Sn on Ge's site next to interstitial H in zinc-blende SiGe (space group F-43m) (an ordered alloy, charge 0, spin 1/2, about C3v symmetry, nucleus: Sn with 4 Si at 2.55 to 2.85 Å, part of the defect and with the most spin) was studied in hybrid DFT (HSE06) (remark: this charge is never the stable one; sensitive to the k-mesh; rough, as it's sensitive to the k-mesh; the isotropic part lacks core polarization), where its principal ¹¹⁹Sn hyperfine coupling constant of smallest magnitude equals -1244 MHz, its intermediate-magnitude principal value of the ¹¹⁹Sn hyperfine tensor equals -1244 MHz and its largest-magnitude principal value of the ¹¹⁹Sn hyperfine tensor equals -2027 MHz. A ruthenium dopant on a tin site (RuSn) in cassiterite (SnO₂) (charge +1, spin 3/2, about D2h symmetry, nucleus: Sn with 6 O at 2.04 to 2.12 Å, 3.2 Å from the atom with the most spin, mean of 2 alike) was studied in hybrid DFT (HSE06) (remark: the isotropic part lacks core polarization), where its principal ¹¹⁹Sn hyperfine coupling constant of smallest magnitude equals -124 MHz, its intermediate-magnitude principal value of the ¹¹⁹Sn hyperfine tensor equals -125 MHz and its largest-magnitude principal value of the ¹¹⁹Sn hyperfine tensor equals -143 MHz.